a single W adatom on one layer of pseudomorphic Ir on Ru(0001) by transition-state theory on PBEsol with r²SCAN+rVV10's prefactor (remark: not checked against measurements; the added element's arrangement is assumed) → single-path hopping rate in the most favorable direction at 25 °C 5.2 s⁻¹, single-path hopping rate in the most favorable direction at 100 °C 1200 s⁻¹, single-path hopping rate in the most favorable direction at 250 °C 600000 s⁻¹, single-path hopping rate in the most favorable direction at 400 °C 1.9e+07 s⁻¹
IGZO (P2/m, No. 10), Tc substituting for Ga, Ga and Zn ordered in rows, charge +3, spin 1/2, about Cs symmetry, nucleus: Tc with 5 O at 1.76 to 2.11 Å, part of the defect and with the most spin by DD-PBE0 on HSE06 geometries → net unpaired spin inside the atomic Voronoi polyhedron 0.703 electrons
germanium (Fd-3m, No. 227), PKA on the Ge sublattice, PKA bonded to 4 Ge, 144-atom supercell, T = 0 K, recoil about 3° off [110] and 37° from the direction to a bonded neighbor, impact parameter 0.2 Å with the Ge atom 4.0 Å ahead by r²SCAN molecular dynamics → max. KE of any other atom (E_PKA = 6.91 eV) 1.9 eV, max. KE of any other atom (E_PKA = 8.29 eV) 2.0 eV, max. KE of any other atom (E_PKA = 9.95 eV) 2.3 eV, max. KE of any other atom (E_PKA = 11.9 eV) 2.6 eV, max. KE of any other atom (E_PKA = 14.3 eV) 3.0 eV, max. KE of any other atom (E_PKA = 17.2 eV) 3.4 eV
PO* → O* + P* on Co(0001) by r²SCAN+rVV10//rev-vdW-DF2 (remark: not checked against measurements) → reaction energy with each species adsorbed separately -0.37 eV
gas-phase reaction [AlCl2(SH)]2 → 2 AlCl2(SH) by PBE0-D3(BJ) (remark: not checked against measurements) → ΔH_diss at 298 K 180.8 kJ/mol, entropy change of the reaction at 298 K and 1 bar 204 J/(mol K)
one additional Mo atom in an amorphous SiO2 network carrying one OH group per six Si atoms, q = 0, average of the lowest-energy sites of the cells by r2SCAN meta-GGA (remark: not checked against measurements; the glass is a bond-switching model) → incorporation energy with respect to bulk Mo 2.63 eV, solution energy (atomic Mo reference) -2.98 eV
In-Zn-O in the amorphous phase (In:Zn at. ratio 1:1), O atom (bonded to 4 In; 3.83 Å from the defect) at interstitial H (charge -1; as H on metal; nearest metals In at 1.8 Å, Zn at 2.3 Å, Zn at 2.7 Å, Zn at 2.9 Å and Zn at 3.0 Å) by r2SCAN meta-GGA (remark: such values missed their lab check; a learned potential made the glass; usually not the lowest form at this charge; includes a lasting rearrangement of the glass) → nuclear quadrupole coupling constant C_Q of ¹⁷O 0.96 MHz, quadrupole asymmetry parameter η 0.35
Mo(110) with 3.6×10¹⁴ Cl/cm² on its terrace, etch step *MoO2 + *Cl → MoO2Cl(g) (the Mo is an adatom, and takes Cl from the terrace), 1.12 nm² surface cell by rev-vdW-DF2//r²SCAN+rVV10 (remark: not checked against measurements; a higher saddle may lie on the way; the open-shell product is less sure) → overall barrier including desorption (largest rise from any state to a later one) 5.71 eV
Ge_Mo defect in a free-standing 2H-MoS2 monolayer by r²SCAN+rVV10 (remark: a lower bound, as the guest's own compounds aren't counted; not checked against measurements) → E^f(q = 0) at the Mo-rich limit, Ge chemical potential set by bulk Ge in the diamond structure 5.39 eV, E^f(q = 0) at the S-rich limit, Ge chemical potential set by bulk Ge in the diamond structure 2.62 eV
N-doped 180° (100) domain wall (N on the O site) in the polar orthorhombic Pca2_1 phase of HfO2, tetragonal order parameter of equal sign on both sides, polar layers in registry, charge q = -1, defect at (0.25, 0.25, 0.25) referred to the nonpolar parent cell, O site (CN 4), 51 Å² of wall per defect, wall moves by O shifting within its tetrahedral cation cage by r²SCAN on r²SCAN+rVV10 geometries (remark: not checked against measurements; the fixed cell favours places midway through a step; depends on the cell's width; uncorrected for its images' field, which can attract the wall) → barrier to the wall stepping through the defect in the more favourable direction 0.359 eV, harder-direction activation barrier for a domain-wall step across the defect 0.363 eV, overall migration barrier of the domain wall past the defect in the easier direction 0.414 eV, ΔE_barrier for the DW to pass the defect, overall, harder direction 0.460 eV
gaseous GeOI2, name: diiodooxogermanium by binary-encounter-Bethe (BEB) theory on Hartree-Fock orbitals with an ωB97M-V threshold (remark: not checked against measurements) → Maxwellian electron-impact ionization rate coefficient at Te = 2 eV 4.4e-16 m³/s, Maxwellian electron-impact ionization rate coefficient at Te = 3 eV 3.6e-15 m³/s, Maxwellian electron-impact ionization rate coefficient at Te = 5 eV 2.3e-14 m³/s, Maxwellian electron-impact ionization rate coefficient at Te = 10 eV 1.1e-13 m³/s
the reaction Mo(NH)(OH)Cl* → Mo(NH)(OH)* + Cl* on Mo/N-terminated β-Mo2N(001) by rev-vdW-DF2 (remark: this method puts whole depositions too far uphill) → reaction energy with each species adsorbed separately -0.27 eV
subsurface interstitial B under the Ni/Si-terminated NiSi(111) surface, axes b < a < c, 1.3 B atoms/nm², most stable site up to 2.15 Å deep by rev-vdW-DF2 → frozen-host frequency of the lowest-lying of the three vibrational modes of the boron atom 303 cm⁻¹, wavenumber ν̃ of the second highest of three localised boron vibrations in a static lattice 499 cm⁻¹, vibrational wavenumber of B in the frozen host (highest of its three modes) 567 cm⁻¹
Ta(HF)(NH)F4 adsorbed on the N termination of epsilon-TaN(10-11) by r²SCAN+rVV10//rev-vdW-DF2 (remark: the same calculation in rev-vdW-DF2 missed its lab check; a bond is so stretched that an adsorbate may be little more than its pieces; some starts fell apart, so it may be short-lived) → formation energy relative to Ta(s), HF(g), NH3(g) and H2(g) -9.73 eV
the gas-phase dissociative ionization e⁻ + MoF3(NH2) → MoF3 + NH2⁺ + 2 e⁻ by ωB97M-V//ωB97X-D3(BJ) (remark: not checked against measurements) → thermodynamic threshold (T = 0 K) 13.98 eV
OH,H-co-terminated Si(100)-(2×1), one OH and one H per dimer, with same-side placement of every OH in the row, etch step (*Si)2(*SiH)Si(OH) + HCl(g) → (*Si)(*SiH)SiCl(OH) + *SiH (HCl breaking the Si-Si back bond), 1.18 nm² surface cell by ωB97M-V//r²SCAN+rVV10 (remark: not checked against measurements) → adsorption energy of the unreacted molecule (negative = exothermic) -0.46 eV, reaction energy with the separated reactants as the zero of energy -0.56 eV, product energy relative to the isolated reactants, at the most favourable site found -0.66 eV
gaseous GaCl2(NH3)⁺, singlet, cation of: amminedichlorogallium by ωB97X-D3(BJ) → Hirshfeld partial charge on gallium 0.67 e, Hirshfeld net atomic charge on each chlorine -0.07 e, q_Hirshfeld(NH3) 0.47 e
Rh(111) (clean surface), O atom (bonded to H and C, and to Rh of the surface) of intact adsorbed iPrOH, at a coverage of 1.01/nm² by r²SCAN ΔSCF on r²SCAN+rVV10 geometries (remark: not checked against measurements) → core-level O 1s binding-energy shift (relative to O bonded to H and C in gaseous iPrOH, after adding the adsorbate-free surface's work function) -0.71 eV, initial-state part of the O 1s shift (relative to O bonded to H and C in gaseous iPrOH, after adding the adsorbate-free surface's work function) 2.48 eV, final-state (screening) part of the O 1s shift (relative to O bonded to H and C in gaseous iPrOH, after adding the adsorbate-free surface's work function) -3.19 eV
the gas-phase ligand exchange ZrCl4 + Zn(C2H5)2 → Zr(C2H5)Cl3 + Zn(C2H5)Cl by r²SCAN-D4//ωB97X-D3(BJ) (remark: not checked against measurements) → enthalpy of reaction at 298 K 21.5 kJ/mol
RP-type layered perovskite Sr3Hf2O7, orthorhombic Cmc2_1, stress-free, axes of the undistorted Ruddlesden-Popper cell, a ≤ b by DFT-LDA (remark: this method missed its lab check) → lattice parameter along the a axis 4.045 Å, length of lattice vector b 4.045 Å, lattice constant c 20.567 Å, V/f.u. 168.23 Å^3
neutral O atom interacting with a neutral Rb atom in vacuum, lowest electronic state found, positive when Rb carries the partial positive charge by scalar-relativistic r²SCAN → dipole at 0.15 Å internuclear separation 0.36 D, dipole at 0.2 Å internuclear separation 0.18 D, dipole at 0.25 Å internuclear separation -0.59 D, dipole at 0.3 Å internuclear separation -0.28 D, dipole at 0.35 Å internuclear separation 0.13 D, dipole at 0.4 Å internuclear separation 0.15 D
wurtzite ZnO alloyed with Li and In at 16.7% and 16.7% of the cation sites, respectively, fully relaxed, single Zn32Li8In8O48 SQS by DFT (PBEsol) (remark: not checked against measurements; the gap is narrow, which makes responses unsure) → clamped static relative permittivity perpendicular to the c axis 11.27, static k value along c at fixed strain 14.83
neutral Rh atom interacting with a neutral Pd atom in vacuum, lowest-energy electronic solution found, vs. two non-interacting atoms by scalar-relativistic PBE0 (remark: not checked against measurements) → V(r = 1.4 Å) 30.85 eV, V(r = 1.5 Å) 18.90 eV, V(r = 1.6 Å) 11.17 eV, V(r = 1.8 Å) 2.939 eV, V(r = 2 Å) -0.061 eV, V(r = 2.2 Å) -0.872 eV
gas-phase ion-pair formation e⁻ + SnMe3(OH) → SnMe2(OH)⁺ + CH3⁻ + e⁻ by CCSD(T)//ωB97X-D3(BJ) (remark: not checked against measurements) → thermodynamic threshold (T = 0 K) 9.55 eV
perovskite SrHfO3 with 2 Ca for Sr in 8 formula units, one quasi-random cell, stress-free, space group P21/m, pseudocubic axes a ≤ b ≤ c by r²SCAN+rVV10 (remark: this method missed its lab check) → polar soft-mode frequency ωSM along a 196 cm⁻¹, soft-mode frequency along the b axis 131 cm⁻¹, soft-mode frequency along the c axis 224 cm⁻¹, soft-mode fraction of the ionic dielectric constant along a 0.17, Δε_soft/ε_ion along b 0.19, fractional soft-mode contribution to ε_ion along c 0.23
gas-phase reaction Si(OMe)3(hfac) → Si(OMe)3 + hfac, hfac: hexafluoroacetylacetonato by r²SCAN-D4//PBE0-D3(BJ) (remark: not checked against measurements) → bond dissociation enthalpy (BDE) at 298 K 435.1 kJ/mol
wurtzite BeO (P63mc), B on Be's site, charge -1, B relaxed off the site, no free-carrier scattering, 1e20 defects/cm³, averaged over directions by HSE06 (partly with r²SCAN force constants) + T-matrix and Boltzmann transport (remark: the same calculation in r2SCAN missed its lab check on dopants that give free carriers) → lattice thermal conductivity at 300 K with defect scattering from the mass difference only 378 W/(m·K)
neutral Hg atom interacting with a neutral Bi atom in vacuum, lowest-energy electronic solution found, vs. two non-interacting atoms by scalar-relativistic MP2 (remark: not checked against measurements) → V(r = 0.9 Å) 679.9 eV, V(r = 1 Å) 431.5 eV, V(r = 1.1 Å) 277.3 eV
ordered Hf0.5Zr0.5O2 (Pc, No. 7), pair made of C substituting for O and C substituting for O, polar orthorhombic phase, Hf and Zr in alternate (001) planes, charge +2, on the O site with 2 Hf at 2.04 to 2.13 Å and 1 Zr at 2.17 Å and the O site with 2 Hf at 2.04 to 2.14 Å and 1 Zr at 2.17 Å, atom: Hf with 5 O at 1.96 to 2.16 Å and 2 C at 2.29 to 2.31 Å, 2.3 Å from the defect by r2SCAN meta-GGA (remark: leaves out electrons in basins with no nucleus) → ground-state Bader charge of Hf 2.54 e, defect-induced change in the Bader charge on hafnium -0.12 e
zinc-blende Si0.5Ge0.5 (F-43m, No. 216), Cu substituting for Si, an ordered alloy, charge -2, spin 1/2, about Cs symmetry, nucleus: Ge with 4 Si at 2.40 to 2.41 Å, 3.99 Å from the atom with the most spin, mean of 2 alike by DD-PBE0 on HSE06 geometries (remark: the isotropic part lacks core polarization) → a_iso(⁷³Ge) -7.77 MHz, uniaxial part (A∥ − A_iso)/2 of the Ge-73 hyperfine tensor -1.52 MHz
hafnium silicate (I41/amd, No. 141), pair made of an O-site vacancy and an O-site vacancy, charge -1, spin 1/2, about C1 symmetry, nucleus: Si with 3 O at 1.68 to 1.70 Å, 2.75 Å from the atom with the most spin by r²SCAN on HSE06 geometries (remark: this charge is never the stable one; the isotropic part lacks core polarization) → isotropic hyperfine constant a(²⁹Si) -14.0 MHz, axial spin-dipolar term b of the ²⁹Si A-tensor (A∥ = a_iso + 2b) -6.86 MHz
gaseous Cu(acac)2⁺, triplet, cation of: bis(acetylacetonato)copper by ωB97X-D3(BJ) (remark: a ground state's spin is unsure) → Hirshfeld partial charge on copper 0.68 e, least positive Hirshfeld charge on one acetylacetonato ligand -0.13 e, most positive Hirshfeld charge on one acetylacetonato ligand 0.45 e, Hirshfeld ρs(Cu) 0.68, lowest Hirshfeld spin population on one acetylacetonato ligand 0.27, highest Hirshfeld spin population on one acetylacetonato ligand 1.05